Simulation summary

With DFT-PBEsol, we obtain for Zr3Hf3Ge2Si [#189] a formation energy of -0.7 eV per atom.

With hybrid DFT (HSE06), we obtain for ordered IrAsTe0.25S0.75 [#146] an onset of strong absorption (10 per μm) of 2.776 eV, a reflectance at 589 nm of 34.85 %, a refractive index at 589 nm of 3.883, an extinction coefficient at 589 nm of 0.000, a refractive index at 193 nm of 2.420 and an extinction coefficient at 193 nm of 2.615.

With CHGNet 0.3.0 (machine-learned potential), we obtain for B20 MnSi (biaxially strained by +0.5% in the (110) plane) an energy relative to the unstrained cell of 0.334 meV/atom and a mean in-plane stress, positive in tension of 0.765 GPa.

Calculations on K3TeF [Pm-3m] with GW (G₀W₀@LDA) yield a calculated band gap of 3.9 eV.

Calculations on ordered Mg0.8Zn0.2Se0.2Te0.8 [#8] with PET-MAD-S 1.6 (machine-learned potential) yield a formation energy of -1.0 eV per atom.

With AM05, we obtain for Pb3Ti2SnO9 [Cm] (-4.5% uniaxial strain along [001], other dimensions held) an electron effective mass of 1.25 electron masses.

With r2SCAN+rVV10, we obtain for In2NiCu3Au2 [#38] a volume of 15 Å³ per atom.

With BEEF-vdW, we obtain for ordered InTe0.5Se0.5 [#164] a calculated smallest direct gap of 0.314 eV.

Calculations on IrBa2O4 [#139] (biaxially strained by +1% in the (001) plane) with rev-vdW-DF2 yield a density of states within about 0.2 eV of the Fermi level of 0.575 states/eV per atom, an energy relative to the unstrained cell of 2.805 meV/atom and a mean in-plane stress, positive in tension of 2.607 GPa.

With vdW-DF3-opt2, we obtain for HgLiRbSe2 [#119] a hole mass (harmonic mean over directions) of 0.222 m_e.

With PET-OMat-S (machine-learned potential), we obtain for RhC6N6H3 [#162] (biaxially strained by +2.4% in the (0001) plane) a volume of 14 Å³ per atom.

Calculations on BaNaTeF [#129] with PET-MAD-S 1.6+D3(BJ) (machine-learned potential) yield a shear modulus (Hill average) of 18.55 GPa, a Young's modulus (Hill average) of 46.97 GPa, an elastic constant C11 of 67.06 GPa, an elastic constant C12 of 12.16 GPa, an elastic constant C13 of 25.69 GPa and an elastic constant C33 of 42.19 GPa.

Calculations on Ga2TeSe2 [#1] with DFT (r2SCAN) (remark: doubtful) yield an electron effective mass of 0.18 electron masses.

With DFT-PBEsol, we obtain for Ti2FeCu9 [P4/mmm] a density of 8.107 g/cm³, a mean distance to the nearest neighbour of 2.565 Å, a lattice constant a of 3.688 Å, a lattice constant c of 10.90 Å and a mean distance from the Cu site to its 12 nearest neighbours of 2.595 Å.

Calculations on Bi2CoLa4 [#139] with DFT (r2SCAN) yield a density of states within about 0.2 eV of the Fermi level of 0.755 states/eV per atom.

Calculations on Nb6V5Ni [Immm] with DFT (r2SCAN) yield an elastic Debye temperature of 270.4 K.